| Crystal | Space group | Method | K0 [GPa] |
|---|---|---|---|
| Pd5Ge | C2/m | r2SCAN | 170 |
| In7Pa3O18 | P-1 | r2SCAN | 158 |
| Mg2AlNbO6 | Pna21 | r2SCAN | 157 |
| Fe5Ta3O15 | C2/c | r2SCAN | 144 |